Computed values

OsTaLiGe (F-43m) was studied in DFT-PBEsol, where its atomic volume equals 14 Å^3/atom.
Within DFT-r2SCAN, CuPdScMg (F-43m) is found to have an atomic volume of 16 Å^3/atom.